* (Y, Cl) co-doped rutile TiO2 with 2 Y replacing Ti and 2 Cl replacing O in 8 formula units, lowest arrangement found, stress-free, space group Imma: r2SCAN+rVV10 (remark: not checked against measurements) Cl-projected weight of the valence band edge 0.53, O-projected weight of the valence band edge 0.42, Ti contribution to the conduction band minimum 0.89, O contribution to the conduction band minimum 0.09